Simulation summary

r2SCAN-D4//ωB97X-D3(BJ) gives the gas-phase dissociative ionization e⁻ + AsFCl → AsCl + F⁺ + 2 e⁻ (remark: not checked against measurements) a thermochemical threshold at 0 K of 21.92 eV.